DFT results

Crystal & Space group & System & Theory & Remark & Result \\
\hline
β-Si3N4 & P63/m & Mn on Si's site, charge -2, 5 unpaired electrons, no free-carrier scattering, 1e20 defects/cm³, averaged over directions & PBEsol (partly with r²SCAN force constants) + T-matrix and Boltzmann transport & the same calculation in r2SCAN missed its lab check on dopants that give free carriers; the defect's scattering is probably a little low; leaves out scattering by the defect's spin or reorientation; may not be converged in the phonon mesh; this method makes the pure crystal's conductivity far too high & lattice thermal conductivity κ$_L$ at room temperature for a boundary mean free path of 20 nm 15.1 W m-1 K-1; lattice thermal conductivity κ$_L$ at room temperature for a boundary mean free path of 100 nm 25.6 W m-1 K-1; lattice thermal conductivity κ$_L$ at room temperature for a boundary mean free path of 1000 nm 40.1 W m-1 K-1 \\
amorphous In-Ga-Zn oxide (In:Ga:Zn = 10:1:1) & - & O atom (bonded to 3 In at 2.04 to 2.16 Å), defect-free, quenched sample 3 & r²SCAN with semicore states & such values missed their lab check; a learned potential made the glass & nuclear quadrupole coupling constant C_Q of ¹⁷O 4.51 MHz \\
a stack of amorphous HfO2 between Ti3AlC(001) electrodes & - & interface 2 & r²SCAN & one small model of the interface & n_Ti-O (areal density of electrode-to-oxide bonds) 7.2 per nm²; mean interfacial bond length d(Ti-O), electrode to oxide 2.06 Å \\
gas-phase dissociative electron attachment e⁻ + HfMe3 → HfMe2⁻ + CH3 & - & - & ωB97M-V//ωB97X-D3(BJ) & not checked against measurements & thermochemical onset at 0 K 2.74 eV \\